1. NaFeGe₂O₆ [C2/c, no. 15], (001) slab, d_slab = 7.9 Å: r2SCAN+rVV10 (remark: not the ground state) ionization potential (IP) 6.56 eV